First-principles data

Pt2Ti2Zn (P4/mbm, tetragonal) by r2SCAN -> worst-axis ρ_0λ 30.7 ×10⁻¹⁶ Ω m²
La4GeAs2Se (P2/m) by r²SCAN+rVV10 -> worst-axis ρ_0λ 133 ×10⁻¹⁶ Ω m²
CoO6RuTi (P-31c, trigonal) by r²SCAN+U -> worst-axis ρ_0λ 65.8 ×10⁻¹⁶ Ω m², degree of spin polarization of the current -100 %
Ni8Pt6Zn (P-1, triclinic) by r2SCAN -> worst-axis ρ_0λ 12.7 ×10⁻¹⁶ Ω m², degree of spin polarization of the current 57 %